First-principles data

single gas-phase pair of neutral Al and Zn atoms, lowest electronic state found, relative to the separate atoms; scalar-relativistic Hartree-Fock (remark: not checked against measurements); two-body interaction energy at 1.8 Å separation: 3.799 eV; two-body interaction energy at 2 Å separation: 1.964 eV; two-body interaction energy at 2.2 Å separation: 0.947 eV; two-body interaction energy at 2.4 Å separation: 0.437 eV
vacuum-separated HfO2 (-111) slab containing 5 cation layers and constructed from the monoclinic structure (space group P21/c), with 5 H2O taken up on each face per 44 Å² cell; one-shot HSE06 on r²SCAN+rVV10 orbitals and geometries (remark: not checked against measurements); total energy referenced to the bulk monoclinic (P21/c) crystal and isolated H2O molecules at T = 0 K: -137.1 meV per cation
OH-covered SiO2 (101) surface (α-cristobalite model) with 4.9 (Si-O)3Si-OH groups per nm², etch step (*O)3Si(OH) + FNO(g) → (*O)3SiF + OH(NO)(g) (FNO replacing OH), 1.63 nm² cell; transition-state theory on rev-vdW-DF2//r²SCAN+rVV10 (remark: r2SCAN+rVV10 missed its lab check on barriers; a lower path may exist); lg(r/s⁻¹) per free surface site at 25 °C, starting from the gas at a pressure of 1 Torr: -4.0; lg(r/s⁻¹) per free surface site at 250 °C, starting from the gas at a pressure of 1 Torr: -2.0; lg(r/s⁻¹) per free surface site at 600 °C, starting from the gas at a pressure of 1 Torr: -0.7; log10 k (k in s⁻¹) at 25 °C, starting from the adsorbed state: 0.9; log10 k (k in s⁻¹) at 250 °C, starting from the adsorbed state: 5.5; log10 k (k in s⁻¹) at 600 °C, starting from the adsorbed state: 8.0
D022-TiGa3; DFT-PBEsol (remark: not checked against measurements); Sharvin conductance per unit area through the (001) plane: 0.494 ×10¹⁵ S/m²; Sharvin conductance per unit area through the (100) plane: 0.552 ×10¹⁵ S/m²; Sharvin conductance per unit area through the (110) plane: 0.501 ×10¹⁵ S/m²; Sharvin conductance per unit area through the (101) plane: 0.553 ×10¹⁵ S/m²; Sharvin conductance per unit area through the (111) plane: 0.506 ×10¹⁵ S/m²; direction-averaged specific Sharvin conductance: 0.526 ×10¹⁵ S/m²
the gas-phase dissociative electron attachment e⁻ + SiHFClBr → SiHFCl + Br⁻; CCSD(T)//ωB97X-D3(BJ) (remark: not checked against measurements); thermochemical onset at 0 K: 0.84 eV
bare CoSi2(111), ending in a Si-Co-Si trilayer, Si atom (in SiH2; bonded to 2 H, and to Co and 2 Si of the surface) of reacted SiH2I2 (split into SiH2 (on Co and Si) and 2 × I (on Co and Si)), coverage 0.91 per nm²; RPBE ΔSCF on r²SCAN+rVV10 geometries (remark: not checked against measurements; other products may be lower); Si 2p3/2 core-level shift (CLS) referenced to Si with 2 H and 2 I neighbors in the free SiH2I2 molecule, with the adsorbate-free substrate's work function added: -3.29 eV
clean (110) facet of W, reaction WCl5 → WCl4* + Cl* at a full inhibitor layer of butanethiol (bound by BuSH → C4H9* + S* + ½ H2; 2.7 per nm²), 1.48 nm² cell, gas at 10 Pa; transition-state theory on rev-vdW-DF2//r²SCAN+rVV10 (remark: not checked against measurements; from a constrained structure, not a true saddle; the adsorbed precursor is ionized, so this holds only at about one per cell; the inhibitors move aside, over an unknown barrier; the rate leaves out the wait in a deeper state, so may be far too fast; the top may be a constrained point on the way into the layer; with estimated vibrations); Arrhenius activation energy of the reaction from the adsorbed state at 400 °C: 0.37 eV; log10 of the surface reaction rate constant relative to the adsorbed state, k in s⁻¹, T = 400 °C: 9.4; log10 of the site-normalized forward reaction rate in s⁻¹ at 400 °C, treating the reaction as irreversible: 4.0
a-InGaZnO (In:Ga:Zn = 1:3:2), O atom (neighbours Ga at 1.85 Å (which has 4 O), Zn at 1.99 Å (4 O), In at 2.10 Å (5 O); 2.66 Å from the defect) at an O vacancy (charge 0; the missing O was bonded to 1 In, 1 Ga and 2 Zn; nearest metals Ga at 1.5 Å, Zn at 1.5 Å, Zn at 2.3 Å, In at 2.7 Å and Ga at 3.4 Å); DFT-r2SCAN (remark: such values missed their lab check; a learned potential made the glass); ¹⁷O quadrupole coupling C_Q (eQV_zz/h): 5.51 MHz; asymmetry η_Q of the quadrupole coupling tensor: 0.54
AlN, Ge replacing Al, charge -1, no free-carrier scattering, 1e20 defects/cm³; r²SCAN + T-matrix and Boltzmann transport (remark: this method missed its lab check on dopants that give free carriers; the defect's scattering is probably a little low); mean phonon-defect scattering rate τ⁻¹ at a frequency of 2 THz: 14 ns⁻¹; mean phonon-defect scattering rate τ⁻¹ at a frequency of 3 THz: 510 ns⁻¹; mean phonon-defect scattering rate τ⁻¹ at a frequency of 4 THz: 75 ns⁻¹; mean phonon-defect scattering rate τ⁻¹ at a frequency of 6 THz: 150 ns⁻¹; mean phonon-defect scattering rate τ⁻¹ at a frequency of 8 THz: 130 ns⁻¹; mean phonon-defect scattering rate τ⁻¹ at a frequency of 12 THz: 140 ns⁻¹
NO on Si(100)-(2×1) with each dimer atom capped by a single H, coverage 0.85 per nm², reacted: its N on 2 Si, inserted into a surface bond, and in the surface 1 Si-Si bond opened; rev-vdW-DF2//r²SCAN+rVV10 (remark: not checked against measurements; other products may be lower); energy of reactive adsorption from the gas phase, negative for exothermic adsorption: -1.40 eV
dissociative electron ionisation of an isolated WOS molecule giving neutral WO, S⁺ and 2 outgoing electrons; CCSD(T)//ωB97X-D3(BJ) (remark: not checked against measurements; some of this molecule's thresholds have a large triples correction; a ground state's spin is unsure); thermochemical onset at 0 K: 14.94 eV
indium-doped wurtzite AlN (8.33% of cation sites), stress-free, one quasi-random Al44In4N48 cell; r²SCAN+rVV10; average Born effective charge of Al perpendicular to the c axis: 2.55 e; mean Z*_∥(Al), parallel to c: 2.69 e; average Born effective charge of In perpendicular to the c axis: 2.61 e; mean Z*_∥(In), parallel to c: 2.82 e; average Born effective charge of N perpendicular to the c axis: -2.55 e; mean Z*_∥(N), parallel to c: -2.70 e
a-InGaZnO (In:Ga:Zn = 3:1:1), O atom (neighbours Zn at 1.91 Å (which has 4 O), Zn at 1.99 Å (4 O), Zn at 2.08 Å (4 O), In at 2.27 Å (6 O); 2.49 Å from the defect) at an O vacancy holding two H (charge +1; as two H on metals; the missing O was bonded to 1 In and 3 Zn; nearest metals Zn at 2.0 Å, Zn at 2.1 Å, In at 2.2 Å, Zn at 2.8 Å and Zn at 3.3 Å); DFT-r2SCAN (remark: a learned potential made the glass; the structure isn't a minimum in HSE06; this form is never the stable one in HSE06); s-like net spin within the atom's PAW radius: 0.002 electrons; n_p↑ − n_p↓ within the atomic PAW sphere: 0.116 electrons
product complex (PC) for the silylation RhCl(CO)2(g) + Si2H6(g) → Rh(SiH3)(CO)2(g) + SiH3Cl(g), singlet; PW6B95-D3(BJ)//ωB97X-D3(BJ) (remark: not checked against measurements); relative enthalpy ΔH at 298 K (isolated reactants taken as zero): -133.5 kJ/mol
CCN on Ru/Si-terminated RuSi(110) (CsCl prototype); rev-vdW-DF2; shortest C-Si distance (adsorbate C, surface Si): 1.83 Å; shortest C-Ru distance (adsorbate C, surface Ru): 2.10 Å; C–C bond distance in the adsorbate: 1.39 Å; C–N bond length in the adsorbate: 1.17 Å
gas-phase reaction W(CO)5(PEt3) → W(CO)5 + PEt3; a collision-limit estimate on PBE0-D3(BJ) (remark: not checked against measurements); upper limit of log10 k∞ (k∞ in s⁻¹) at 200 °C: -6.7; upper limit of log10 k∞ (k∞ in s⁻¹) at 300 °C: -2.0; upper limit of log10 k∞ (k∞ in s⁻¹) at 400 °C: 1.2